Simulation summary

Compound; Symmetry; Functional; Formation energy [eV/atom]
L21 InCu2Lu; -; DFT (r2SCAN); -0.3
RhOsTh3Sb3; P3m1, trigonal; DFT (r2SCAN); -0.9